Q: What does WC give for a neutral Sr-site vacancy (V_Sr) in SrCa₂YPt (P4/mmm, tetragonal) (30-atom cell, from the pure elements) (remark: doubtful: it includes the strain energy of another functional's geometry)?
A: The formation energy E_f is 1.38 eV.

Q: What does PET-OMat-S+D3(BJ) (machine-learned potential) give for a neutral Li-site vacancy (V_Li) in K₂Li₂SSe (P4mm, tetragonal) (24-atom cell, from the pure elements)?
A: The formation energy E_f is 2.92 eV.

Q: What does r2SCAN+D3(BJ)-ATM give for a neutral Mo-site vacancy (V_Mo) (site 4 of 5) in TaMo₁₀ (C2/m, monoclinic) (33-atom cell, Ta-rich)?
A: The formation energy E_f is 3.62 eV.

Task: estimate the SevenNet-0 (machine-learned potential) result for a neutral interstitial H atom (Hᵢ) in W₂Mo₂STe₇ (P1, triclinic) (24-atom cell, from the pure elements) (remark: doubtful: it includes the strain energy of another functional's geometry).
Answer: formation energy E_f 0.69 eV

Task: estimate the r2SCAN+rVV10 result for a neutral Pd vacancy (site 4 of 7) in Pd13Ni2 (P-1) (30-atom cell, Ni-rich) (remark: doubtful: it includes the strain energy of another functional's geometry).
Answer: formation energy E_f 1.57 eV

Task: estimate the SevenNet-0+D3(BJ) (machine-learned potential) result for a neutral Ga-site vacancy (V_Ga) (site 4 of 4) in Ga₂BP₃ (P3m1, trigonal) (48-atom cell, from the pure elements).
Answer: formation energy E_f 1.57 eV

Q: What does PET-OMAD-S (machine-learned potential) give for a neutral interstitial Cu atom (Cuᵢ) in Ge₈SSe₇ (Cm, monoclinic) (32-atom cell, from the pure elements) (remark: doubtful: it includes the strain energy of another functional's geometry)?
A: The formation energy E_f is 0.75 eV.

Task: estimate the OFR2 result for a neutral Ge-on-W antisite defect (Ge_W) in WRu₃Ge₄ (R3, rhombohedral) (32-atom cell, from the pure elements) (remark: doubtful: it includes the strain energy of another functional's geometry).
Answer: formation energy E_f 1.24 eV

Q: What does DFT (PBEsol) give for a neutral O vacancy (next to 1 Sb and 2 Y) in Y2BiSbO8 (Cmmm) (24-atom cell, from the pure elements)?
A: The formation energy E_f is 2.53 eV.

Q: What does r2SCAN meta-GGA give for a neutral Sn self-interstitial (Snᵢ) in SnSiO₃ (R3̄, rhombohedral) (30-atom cell, from the pure elements)?
A: The formation energy E_f is 2.55 eV.

Task: estimate the SevenNet-0 (machine-learned potential) result for a neutral P-on-Al antisite defect (P_Al) (site 3 of 5) in InGaAl₅P₇ (R3m, rhombohedral) (42-atom cell, from the pure elements).
Answer: formation energy E_f 1.89 eV

Q: What does r2SCAN meta-GGA give for a neutral interstitial N atom (Nᵢ) in BaPtPd₂Ga₄ (R3̄m, rhombohedral) (32-atom cell, from the pure elements)?
A: The formation energy E_f is 0.95 eV.

Task: estimate the r2SCAN meta-GGA result for a neutral Se self-interstitial (Seᵢ) in CdZn₅SeTe₅ (Cm, monoclinic) (36-atom cell, from the pure elements) (remark: doubtful: it includes the strain energy of another functional's geometry).
Answer: formation energy E_f 1.29 eV

Task: estimate the HSE06+D3(BJ) result for a neutral Se-site vacancy (V_Se) (site 4 of 5) in Zr₂TaSe₅Te (P1, triclinic) (36-atom cell, from the pure elements) (remark: doubtful: it includes the strain energy of another functional's geometry).
Answer: formation energy E_f 3.28 eV

Q: What does HSE06 hybrid DFT give for a neutral Co vacancy (9-fold site) in Sc3Co2In4 (P-6) (27-atom cell, from the pure elements) (remark: doubtful: it includes the strain energy of another functional's geometry)?
A: The formation energy E_f is 1.39 eV.

Task: estimate the DFT (PBEsol) result for a neutral Al vacancy (4-fold site) in La2Zn5Al3 (P-4m2) (40-atom cell, from the pure elements).
Answer: formation energy E_f 1.29 eV